1. monoclinic HfO2 (space group P21/c), Si on Hf's site next to a vacancy of O, charge -1, spin 1/2, on the O site with 3 Hf at a mean 2.08 Å, about C1 symmetry, nucleus: O with 1 Si at 1.70 Å and 2 Hf at 2.08 to 2.19 Å, 1.7 Å from the atom with the most spin: HSE06 isotropic ¹⁷O hyperfine coupling a -29.2 MHz, axial ¹⁷O hyperfine coupling b (A∥ = a + 2b) -6.39 MHz, quadrupole coupling eQVzz/h of ¹⁷O -3.04 MHz, field-gradient asymmetry η 0.71, net spin on the atom (in its Voronoi cell) 0.041 electrons, net s spin on the atom (in its PAW sphere) 0.003 electrons